Simulation summary

[r2SCAN] Si (Fd-3m), Zn on Si's site at the 90° Shockley partial, Burgers vector 1/6⟨112⟩, line along ⟨110⟩, glide plane (111), core structure: glide set, with the double-period reconstruction, one defect per 15.4 Å of line (remark: this method missed its lab check): segregation energy to the dislocation with EF at VBM + 0.07 eV, sign chosen so that positive means attraction = 1.02 eV, segregation energy to the dislocation with EF at VBM + 0.59 eV, sign chosen so that positive means attraction = 0.63 eV